DFT results

Calculations on Sb on Al's site in MgAl2O4 spinel (Fd-3m) with r2SCAN meta-GGA yield a nearest-neighbor Sb-O distance (charge state -4) of 2.28 Å and a displacement of Sb from the lattice site in charge state -4 of 0.07 Å.